r2SCAN gives CdHgOTe (space group I212121) (superlattice period 1 + 1) a ρ of 7.702 g cm⁻³, a mean nearest-neighbour (NN) spacing of 2.391 angstrom, a length of lattice vector a of 5.847 angstrom, a unit-cell parameter b of 5.861 angstrom, a Cd–neighbour distance averaged over the 2 closest atoms of 2.204 angstrom and a Hg–neighbour distance averaged over the 2 closest atoms of 2.325 angstrom. PBEsol predicts that NiO (space group P42/mmc) has a computed band-gap energy of 0.00 eV. In experiments on NiO (phase not stated), the band gap is 3.7 eV (from high-temperature measurements, conductivity and photoconductivity). BEEF-vdW predicts that HfZrTiN (space group Cm) (superlattice period 2 + 2) has an E_form of -0.86 eV per atom. PBEsol gives NaScS2 (space group P3m1) an E_form of -1.77 eV per atom.